DFT results

* Sc6C3As (P21/m): r2SCAN avg. Bader charge (Sc) 1.53 e, avg. Bader charge (C) -2.40 e, avg. Bader charge (As) -1.99 e
* ScGdGe2O7 (C2): r2SCAN net magnetization 0.64 Bohr magnetons per atom
* AgLaCaTe3 (P21/m): HSE06 computed band-gap energy 1.20 eV
* Cr2La2Ge2N (C2/m): r2SCAN distance between the nearest chromium and nitrogen atoms 1.98 Å, distance between the nearest chromium and germanium atoms 2.56 Å, distance between the nearest lanthanum and nitrogen atoms 2.66 Å